Simulation summary

formula  space group  system  functional  remark  result
Pd12ZnBi3  P4/mmm  (114) surface  r²SCAN  -  meta-GGA (r2SCAN) adsorption energy for *C 2.336 eV; *CH₃ adsorption energy ΔE from r2SCAN 0.78 eV; atomic carbon adsorption energy minus CH₃ adsorption energy from the r²SCAN meta-GGA 1.56 eV
Th₃Ni₃As₄  No. 220  -  r²SCAN  +2.32 eV on another face  meta-GGA (r2SCAN) adsorption energy for *C 2.58 eV
CaRh₂B₂(111) surface  No. 70  slab: large  r²SCAN  -  meta-GGA (r2SCAN) adsorption energy for *C 2.62 eV; meta-GGA (r2SCAN) adsorption energy for *O -2.13 eV; difference in adsorption energies (C minus O) at the r²SCAN level 4.744 eV
LiRh2Ge  Fm-3m  (110) surface  r²SCAN  -  meta-GGA (r2SCAN) adsorption energy for *C 1.65 eV; *CH₃ adsorption energy ΔE from r2SCAN 0.53 eV; atomic carbon adsorption energy minus CH₃ adsorption energy from the r²SCAN meta-GGA 1.12 eV
Pt3Cd  Pm-3m  (111) surface  r²SCAN  -  meta-GGA (r2SCAN) adsorption energy for *C 1.53 eV; *CH₃ adsorption energy ΔE from r2SCAN 0.53 eV; atomic carbon adsorption energy minus CH₃ adsorption energy from the r²SCAN meta-GGA 1.00 eV
Pt₂Cu₇(001) surface  No. 63  -  r²SCAN  -  meta-GGA (r2SCAN) adsorption energy for *C 3.154 eV; *CH₃ adsorption energy ΔE from r2SCAN 0.70 eV; atomic carbon adsorption energy minus CH₃ adsorption energy from the r²SCAN meta-GGA 2.45 eV
NbMo2  Fmmm  -  r²SCAN  +1.36 eV and +0.70 eV on other faces  meta-GGA (r2SCAN) adsorption energy for *C 1.12 eV
YNiAl3  Pnma  -  r²SCAN  -  meta-GGA (r2SCAN) adsorption energy for *C 1.44 eV
ThCr2Si2-type LaPd₂As₂(103) surface  -  -  r²SCAN  -  meta-GGA (r2SCAN) adsorption energy for *C 3.383 eV; *CH₃ adsorption energy ΔE from r2SCAN 0.82 eV; atomic carbon adsorption energy minus CH₃ adsorption energy from the r²SCAN meta-GGA 2.56 eV